With TASK, we obtain for the Fe_Ga defect near the interface of Si3N4 with the polar faces of GaN (Si3N4/GaN interface 1, gallium-polar (0001) orientation of the GaN, 3.2 Å into the GaN) (remark: one site in one model; shallow levels aren't counted) a stable defect charge at E_F − E_V = 0, with E_V that of GaN of 0.00 e and a most stable defect charge when the Fermi energy is at the bottom of the GaN conduction band of -1 e. Calculations on an H interstitial near where SiO2 meets the (1-100) face of GaN (distance to interface 1 = 0.1 Å, in a-SiO2, CN(N) = 1 at q = +1, CN(N) = 1 at q = -1) with TASK (remark: one site in one model; shallow levels aren't counted; the H stays a proton, with its electrons on the stack's own atoms; its depth differs with its charge) yield a stable defect charge at E_F − E_V = 0, with E_V that of GaN of 1 e and a most stable defect charge when the Fermi energy is at the bottom of the GaN conduction band of -1 e. Calculations on a Ga-site vacancy with 3 H atoms added, near the interface of Al2O3 on (0001) GaN (Al2O3/GaN interface 1, gallium-polar (0001) orientation of the GaN, 0.8 Å into the GaN) with HISS (remark: one site in one model; shallow levels aren't counted; the defect moves or rebonds away from this site; includes a wider rearrangement of the stack; its depth differs with its charge) yield a stable defect charge at E_F − E_V = 0, with E_V that of GaN of 6 e and a most stable defect charge when the Fermi energy is at the bottom of the GaN conduction band of 0.00 e. Calculations on an O vacancy with added 2 H near the interface of HfO2 on GaN(0001) (0.8 Å into the amorphous HfO2 from interface 1, the Ga face, (0001), of GaN against HfO2) with TASK (remark: one site in one model; shallow levels aren't counted; the passivant doesn't stay bonded at the defect; includes a wider rearrangement of the stack) yield a stable defect charge at E_F − E_V = 0, with E_V that of GaN of 4 e and a most stable defect charge when the Fermi energy is at the bottom of the GaN conduction band of 0.00 e.